First-principles data

When B-site Fe (FeB) in cubic boron nitride (defect charge -2, spin magnetic moment 3 μB) is calculated with PBEsol (remark: from a small supercell, whose images affect the defect strongly), the on-site force constant of Fe (in any direction) is 26.2 eV/Å².

We ran PBEsol on an interstitial Fe atom (Feᵢ) in α-gallium(III) nitride (defect charge +2, spin magnetic moment 4 μB) and found that its on-site force constant of Fe (softest direction) is 10.6 eV/Å², its on-site force constant of Fe (intermediate direction) is 18.7 eV/Å² and its on-site force constant of Fe (stiffest direction) is 18.7 eV/Å².